According to PET-OMat-S (machine-learned potential), monoclinic MgAgInSe₂S in Cm, #8 has a transverse speed of sound in a polycrystal of 1.800 km/s and an elastic Debye temperature of 201.1 K.

At the DFT-PBEsol level, tetragonal Mn₃Fe₃Ni₄ in P4/mmm, #123 (remark: doubtful) shows a transverse speed of sound in a polycrystal of 3.756 km/s and an elastic Debye temperature of 567.1 K.

According to DFT-r2SCAN, orthorhombic PdPtNi₄B₂ in Amm2, #38 has a transverse speed of sound in a polycrystal of 2.164 km/s and an elastic Debye temperature of 334.6 K.

According to MACE-MPA-0 (machine-learned potential), monoclinic Cs₂K₂Na₄TeSe₃ in Pm, #6 has a transverse speed of sound in a polycrystal of 1.693 km/s and an elastic Debye temperature of 173.8 K.